DFT results

## amorphous SiO2 with 4.1 OH per nm², reaction O-H* + Ti(NMe2)4 → O-Ti(NMe2)3* + HNMe2 (Ti(NMe2)4 = tetrakis(dimethylamido)titanium) at a full inhibitor layer of bis(dimethylamino)dimethylsilane (bound by SiMe2(NMe2)2 + H* → SiC4H12N* + C2H7N; 2.1 per nm²), less one molecule per cell,, 1.45 nm² cell, gas at 10 Pa
transition-state theory on rev-vdW-DF2//r2SCAN+rVV10 results
remark: not checked against measurements; one patch of a glass that a learned potential made; the reference layer relaxed to a lower form; the slab has a lower form; with estimated vibrations
log10 of the net rate per site in s⁻¹, ignoring competing reactions (150 °C): 3.0
log10 of the net rate per site in s⁻¹, ignoring competing reactions (250 °C): 1.8
log10 of the net rate per site in s⁻¹, ignoring competing reactions (350 °C): 1.1

## amorphous Si3N4 with 4.3 NH2 and 4.3 NH per nm², reaction N-[C4H8O]* + Ru(EtCp)2 → N-Ru(EtCp)* + [C4H8O]EtCp* (Ru(EtCp)2 = bis(ethylcyclopentadienyl)ruthenium) at a full inhibitor layer of butanal (bound by butanal → C4H8O*; 0.9 per nm²), 1.16 nm² cell, gas at 10 Pa
transition-state theory on HSE06-D3(BJ)//r2SCAN+rVV10 results
remark: not checked against measurements; a structure isn't fully relaxed; from a constrained structure, not a true saddle; its edge-sharing tetrahedra may be unusually reactive; one patch of a glass that a learned potential made; the final products' energy is unknown; the slab has a lower form; with estimated vibrations
log10 of the net rate per site in s⁻¹, ignoring competing reactions (150 °C): -63.2
log10 of the net rate per site in s⁻¹, ignoring competing reactions (250 °C): -51.3
log10 of the net rate per site in s⁻¹, ignoring competing reactions (350 °C): -43.3

## clean (110) facet of W, reaction C4H10O3P* + H2O → BuPO3H2 + OH* at a full inhibitor layer of butylphosphonic acid (bound by BuPO3H2 → PC4H10O3* + ½ H2; 5.4 per nm²), 1.48 nm² cell, gas at 10 Pa
transition-state theory on rev-vdW-DF2//r2SCAN+rVV10 results
remark: r2SCAN+rVV10 missed its lab check on layers' densities and losses; other bonds change too; the loss may only thin the layer
log10 of the net rate per site in s⁻¹, ignoring competing reactions (150 °C): -11.4
log10 of the net rate per site in s⁻¹, ignoring competing reactions (250 °C): -9.3
log10 of the net rate per site in s⁻¹, ignoring competing reactions (350 °C): -7.8
log10 of the net rate per site in s⁻¹, ignoring competing reactions (450 °C): -6.7

## amorphous Al2O3 surface with an OH density of 7.2 nm⁻², reaction O-H* + Ru(EtCp)2 → O-Ru(EtCp)* + EtCpH (Ru(EtCp)2 = bis(ethylcyclopentadienyl)ruthenium) at a full inhibitor layer of acetylacetone (enol) (bound by Hacac + OH* → C5H7O2* + H2O; 3.6 per nm²), less one molecule per cell,, 1.11 nm² cell, gas at 10 Pa
transition-state theory on HSE06-D3(BJ)//r2SCAN+rVV10 results
remark: not checked against measurements; an unconfirmed saddle; one patch of a glass that a learned potential made; the separated products may be too high; the slab has a lower form; with estimated vibrations
log10 of the net rate per site in s⁻¹, ignoring competing reactions (150 °C): -31.6
log10 of the net rate per site in s⁻¹, ignoring competing reactions (250 °C): -26.0
log10 of the net rate per site in s⁻¹, ignoring competing reactions (350 °C): -22.2